PbSeO3 (P21/m), sheet, 2 layers by DFT (LDA) -> IP 6.03 eV
MoHfN2 (P-6m2, hexagonal) by DFT-PBE -> density of states within about 0.4 eV of the Fermi energy 0.543 states/eV per atom
bcc In, (001) face, 9.5 Å thick film by PET-OMat-S (machine-learned potential) -> specific surface energy 0.37 J/m^2 [experiment: In (phase not stated): mean surface energy = 0.674 J/m² (high temperature, printed temperature unit doubtful)]
PbSbO2Br (I4mm, tetragonal) by DFT-PBE -> unit cell dimension a 3.918 Å, lattice parameter c 13.33 Å, D_calc 7.153 g/cm3, mean NN distance 2.465 Å, minimum interatomic distance 2.176 Å